Crystal  Symmetry  System  Theory  Remark  Result
AlI3* + NiCl2* → AlClI3* + NiCl* on NiAl(110) (Al/Ni termination)  -  -  r2SCAN+rVV10//rev-vdW-DF2  this method puts whole depositions too far uphill; an adsorbate has partly split  ΔE_rxn (species adsorbed separately) -0.49 eV
W2C (tungsten hemicarbide)  P-31m, no. 162  Ti_{W} center  PBEsol on r2SCAN geometries  not checked against measurements  heat of solution of titanium (references: bulk Ti and bulk W) -1.84 eV
surface reaction SiH2OC(CH3)(CHC(CH3)(O))_ads → acac_ads + SiH2_ads on Mo(321)  -  acac: acetylacetonate  rev-vdW-DF2  not checked against measurements  ΔE_rxn (species adsorbed separately) -0.55 eV
La2Ni2In  Pbam  r2SCAN structure, axes c < a < b  LAK + Boltzmann transport with a constant mean free path  the same calculation in r2SCAN missed its lab check; so anisotropic that a polycrystal's value can lie far from the mean  single-band carrier concentration at 295 K from the absolute value of the mean R_H 1.77 ×10²² cm⁻³; ratio of Hall mobility to mean free path (in nm) at 295 K 1.62 cm²/Vs
amorphous InGaZnO4  -  O atom (bonded to 2 Ga and 1 Zn; 3.85 Å from the defect) at interstitial H (charge +1; as a hydroxyl; nearest metals Ga at 2.5 Å, Ga at 2.6 Å, In at 2.6 Å, Ga at 2.9 Å and Zn at 3.1 Å)  LAK on r2SCAN geometries  such values missed their lab check; a learned potential made the glass  ¹⁷O quadrupolar coupling constant C_Q 5.22 MHz
single gas-phase pair of neutral Zn and Tl atoms  -  lowest potential curve found, separated-atom asymptote set to zero  scalar-relativistic LDA  not checked against measurements  E_int at R = 0.8 Å 514.2 eV; E_int at R = 0.9 Å 318.6 eV; E_int at R = 1 Å 201.8 eV
β-Si3N4(0001) with surface densities of 6.0 nm⁻² for NH2 and 6.0 nm⁻² for NH  -  band of the symmetric C-H stretch of CH3 bonded to Si (2 modes per cell) at the reacting site after the step N-H* + SiMe2(NMe2)2 → N-SiMe2(NMe2)* + HNMe2, cell area 1.5 nm²  rev-vdW-DF2  the product may have lower forms  d_avg of the bonds involved in the stretching mode 1.104 Å
FSG dielectric (SiOF) with [F] = 7 at.% (Si36F8O68)  -  one N2 molecule, single-cell bottleneck in a ring containing 7 silicon and 7 oxygen atoms, center-to-nearest-atom distance 2.2 Å in the pristine glass, closest approach 2.55 Å between N and O  r2SCAN on r2SCAN+rVV10 geometries  not checked against measurements; the glass is a bond-switching model  E_TS − E_gas for permeation (TS: highest point of the easiest path through the glass, gas: free-gas reference state) 0.92 eV; percolation barrier for diffusion through the glass, measured from the deepest site 1.00 eV
gaseous SiCl3(NHMe)⁻  -  doublet, anion of: trichloro(methylamino)silane  ωB97X-D3(BJ)  -  shortest distance from the central silicon atom to a ligand chlorine atom 2.146 Å; maximum centre-to-ligand Si–Cl distance 2.297 Å; r(Si-N) 1.733 Å; smallest Cl–Si–Cl valence angle 97 deg; largest angle subtended at Si by two Cl atoms 159 deg; Cl-Si-N bond angle (min.) 92 deg
amorphous WO3 with 4.1 OH per nm² (a model of tungsten's native oxide)  -  reaction MoCl5 → MoCl4* + Cl* at a full inhibitor layer of butylphosphonic acid (bound by BuPO3H2 + OH* → PC4H10O3* + H2O; 1.4 per nm²), less one molecule per cell,, 1.46 nm² cell  r2SCAN+rVV10  an unconfirmed saddle; one patch of a glass that a learned potential made  reacting Mo–O bond distance at the saddle point 1.77 Å; reacting Cl–W bond distance at the saddle point 2.37 Å; reacting Mo–Cl bond distance at the saddle point 3.26 Å; reacting O–W bond distance at the saddle point 2.09 Å
a-InGaZnO (In:Ga:Zn = 10:1:1)  -  In atom (bonded to 6 O; 3.47 Å from the defect) at an O vacancy holding one H (charge -1; as H on metal; the missing O was bonded to 3 In and 1 Zn; nearest metals In at 1.7 Å, In at 2.0 Å, In at 2.3 Å, In at 3.5 Å and In at 3.9 Å)  r2SCAN meta-GGA  such values missed their lab check, which had only other elements; a learned potential made the glass; it may ionize in a larger cell; metals trap two of the electrons, and in HSE06 such forms are almost never as stable as charge +1; the sign means little, as η is near 1  ¹¹⁵In quadrupolar coupling constant C_Q 232 MHz; quadrupolar asymmetry 0.96
a-InGaZnO (In:Ga:Zn = 2:1:1)  -  O atom (bonded to 2 In and 1 Ga at 1.87 to 2.14 Å), defect-free, melt-quenched sample 6  r2SCAN meta-GGA  such values missed their lab check; a learned potential made the glass  ¹⁷O quadrupolar coupling constant C_Q 5.05 MHz; quadrupolar asymmetry 0.51
Mg-doped wurtzite ZnO with Mg on 66.7% of cation sites  -  (0001) film, ε_xx = ε_yy = -3%, single SQS cell (Mg32Zn16O48), single ferroelectric domain  GGA-PBEsol  not checked against measurements  elastic stiffness C11 207 GPa; elastic stiffness C12 121 GPa; elastic stiffness C13 101 GPa; elastic stiffness C33 227 GPa; elastic stiffness C44 36 GPa
amorphous MoO3 with 4.1 × 10¹⁴ OH/cm² (model of Mo native oxide)  -  reaction O-H* + Ru(tmm)(CO)3 → O-Ru(CO)3(tmm·H)* (Ru(tmm)(CO)3 = tricarbonyl(trimethylenemethane)ruthenium), 1.46 nm² supercell  HSE06-D3(BJ)//r2SCAN+rVV10  not checked against measurements; one patch of a glass that a learned potential made  reaction energy to the adsorbed products, relative to the separated reactants -1.40 eV
MnP-type NiSi(010) / 4 atomic planes of hcp Ti(0001) / bcc W(110) junction  -  bottom-up layer order, 3:12:13 surface meshes in the common cell, largest strain 2.9%, in-plane misorientation of close-packed rows 13° between layers 1 and 2 and 0° between layers 2 and 3  RPBE  the same calculation in r2SCAN missed its lab check; an idealized interface  work of adhesion (between the lower NiSi and the Ti) 3.48 J/m²; adhesion energy per unit area between the Ti and the upper W 4.47 J/m^2
(100)-oriented TiC with a clean surface  -  etch step NF3(g) → F (on 1 Ti) + NF2 (on 1 Ti) (NF3 breaking its N-F bond), 1.21 nm² surface cell  r2SCAN+rVV10  the path was followed in a higher electronic state  reaction ZPE change, ΔZPE_rxn (product minus separated reactants) -0.03 eV